Q: What does BLYP give for the (11-20) surface of hcp silver (8.6 Å thin film)?
A: The work function is 3.99 eV.
Measurements on Ag (phase not stated) find a work function of 4.3 eV (in vacuum).

Task: estimate the PBE result for the (110) surface of ordered NiGe0.5Si0.5 [Pmm2, No. 25] (6.8 Å thin film).
Answer: work function 4.54 eV

Q: What does PBE give for the (010) surface of ordered Mg0.25Cd0.25Zn0.5O [Amm2, No. 38] (12.0 Å thin film)?
A: The work function is 5.45 eV.

Task: estimate the PBEsol result for the (001) surface of SrSi2 (strontium disilicide) [P4332, No. 212] (4.9 Å thin film).
Answer: work function 3.29 eV